film of AuSn on 6H-SiC (000-1) by r2SCAN with HSE06 band edges (remark: this method failed its lab check) -> n-SBH 1.63 eV, p-SBH 1.28 eV
hexagonal C (0001)/cubic SrZrO3 (100) by r2SCAN+rVV10 with HSE06 band edges (remark: this method failed a lab check: a barrier's change between two metals on one substrate) -> n-SBH 3.60 eV, p-SBH 1.25 eV
Cl interstitial at the A-type NiSi2(111)/Si(111) interface, at a coverage of 1.95 × 10¹⁴ atoms cm⁻² by DFT-HSE06 (remark: another sort of site lies lower; an idealized interface; the same calculation in r2SCAN failed its lab check) -> electron injection barrier at the contact 0.72 eV, p-type Schottky barrier height 0.43 eV
film of YIr on InGaP2 (001) by r2SCAN with HSE06 band edges (remark: this method failed its lab check) -> n-SBH 0.49 eV, p-SBH 1.24 eV
tetragonal Nb3Si2 (111)/trigonal Te (10-10) by r2SCAN+rVV10 with HSE06 band edges (remark: this method failed a lab check: a barrier's change between two metals on one substrate) -> n-SBH 0.32 eV, p-SBH 0.09 eV
cubic LaMg2 (111)/trigonal InSiTe3 (0001) by r2SCAN+rVV10 with HSE06 band edges (remark: this method failed a lab check: a barrier's change between two metals on one substrate) -> n-SBH 0.01 eV, p-SBH 0.86 eV
amorphous Ga0.6Nb0.4O1.9 on GaN by r2SCAN with hybrid band edges (remark: a learned potential made the glass; this method failed a lab check: barrier for electrons) -> CBM of Ga0.6Nb0.4O1.9 relative to GaN 1.182 eV
Pt on O-terminated diamond(110) by r2SCAN with HSE06 band edges (remark: this method failed its lab check) -> n-SBH 2.67 eV, p-SBH 2.62 eV
HfW2 on CdS(10-10) by r2SCAN with HSE06 band edges (remark: this method failed its lab check) -> n-SBH 0.28 eV, p-SBH 1.88 eV
film of Be2Fe on GaN (0001) by r2SCAN with HSE06 band edges (remark: this method failed its lab check) -> n-SBH 0.43 eV, p-SBH 2.72 eV
Ti2Pd on AlGaN2(0001) by r2SCAN with HSE06 band edges (remark: this method failed its lab check) -> n-SBH 0.45 eV, p-SBH 3.74 eV
hexagonal Pd2Si (0001)/cubic Cs2TeBr6 (111) by r2SCAN+rVV10 with HSE06 band edges (remark: this method failed a lab check: a barrier's change between two metals on one substrate) -> n-SBH 0.20 eV, p-SBH 2.24 eV
Re(0001) on Sr-ended SrZrO3(101) (orthorhombic perovskite structure) by r2SCAN+rVV10 with HSE06 band edges -> n-SBH 1.89 eV
tetragonal CoSn2 (110)/cubic BAs (110) by r2SCAN+rVV10 with HSE06 band edges (remark: this method failed a lab check: a barrier's change between two metals on one substrate) -> n-SBH 1.44 eV, p-SBH 0.31 eV
cubic YP (100)/γ-Bi2MoO6 (110) by r2SCAN+rVV10 with HSE06 band edges (remark: this method failed a lab check: a barrier's change between two metals on one substrate) -> n-SBH 0.20 eV, p-SBH 2.85 eV
film of Ca5Sb3 on SiGe (110) by r2SCAN with HSE06 band edges (remark: this method failed its lab check) -> n-SBH 0.81 eV, p-SBH 0.22 eV
LaOBr (001) (matlockite structure) covered by Ni (111) by r2SCAN+rVV10 with HSE06 band edges -> n-SBH 1.35 eV
CoAs on 6H-SiC(0001) by r2SCAN with HSE06 band edges (remark: this method failed its lab check) -> n-SBH 1.29 eV, p-SBH 1.62 eV
film of Au2Bi on 4H-SiC (000-1) by r2SCAN with HSE06 band edges (remark: this method failed its lab check) -> n-SBH 1.04 eV, p-SBH 2.09 eV
Y5Si3 on Si(111), with segregated Al by r2SCAN with HSE06 band edges (remark: this method failed its lab check) -> n-SBH 0.34 eV, p-SBH 0.78 eV
P4/nmm ZrSiSe(001) on P-3m1 BaMg2P2(0001) by r2SCAN+rVV10 with HSE06 band edges (remark: this method failed a lab check: a barrier's change between two metals on one substrate) -> n-SBH 1.54 eV, p-SBH 0.21 eV
Er substituting for Co at the sevenfold-coordinated CoSi2(001)/Si(001) interface, at a coverage of 1.69 × 10¹⁴ atoms cm⁻² by DFT-HSE06 (remark: another sort of site lies lower; a lone dopant may differ; an idealized interface; the same calculation in r2SCAN failed its lab check) -> electron injection barrier at the contact 0.22 eV, p-type Schottky barrier height 0.93 eV
tetragonal Nb5Si3 (100)/cubic In2O3 (100) by r2SCAN+rVV10 with HSE06 band edges (remark: this method failed a lab check: a barrier's change between two metals on one substrate) -> n-SBH -0.29 eV, p-SBH 2.89 eV
film of Re on CdS (000-1) by r2SCAN with HSE06 band edges (remark: this method failed a lab check: a barrier's change between two contacts on one III–V crystal; this method failed a lab check: a barrier's change between two nitrides or other such compounds on Si or Ge) -> n-SBH 1.01 eV, p-SBH 1.16 eV